First-principles data

monoclinic Mo4O11F (Pc, #7), gap: HSE06, wavelength: 281, period: 113, width: 34, height: 170 by r²SCAN+U with the gap of HSE06, with independent particles => film refractive index at 281 nm 2.88, film extinction coefficient at 281 nm 1.34